According to DFT-PBEsol, the AgS2(001) surface [Pa-3, #205] (15.3 Å thick) has a surface energy of 0.3 J/m2.